CoCs2F6K (space group No. 71), (1 0 1) facet, terminated by a half-occupied layer of K, with Cs beneath, from the bulk band edges by r2SCAN+U → ionization potential 5.40 eV
Ba8In8O19 (space group No. 8), (0 1 0) facet, terminated by 3 Ba, with 4 O beneath, from the bulk band edges by HSE06 hybrid DFT → ionization potential 2.93 eV
ordered SnSe0.75S0.25 (space group No. 6), (1 0 2) facet, S-terminated, with Se beneath, from the bulk band edges by HSE06 hybrid DFT → ionization potential 5.21 eV
TeSeO4 (space group Cc), (100) surface, ending in O over TeSeO2, from the bulk band edges by r2SCAN meta-GGA → ionization potential 7.19 eV
NiSb2F12 (space group P-1), (011) surface, ending in F over F and F, from the bulk band edges by r2SCAN+U+rVV10 → ionization potential 10.85 eV
calcite-type nickel(II) carbonate, (10-10) facet, O-terminated, with NiCO beneath, from the bulk band edges by HSE06 hybrid DFT → ionization potential 8.16 eV
AlGeO3 (space group No. 162), (0001) facet, Ge-terminated, with 3 O beneath, from the bulk band edges by r2SCAN meta-GGA → ionization potential 6.50 eV
Gd11Y5O24 (space group C2), (001) surface, ending in GdO3 over GdY, from the bulk band edges by r2SCAN meta-GGA → ionization potential 4.82 eV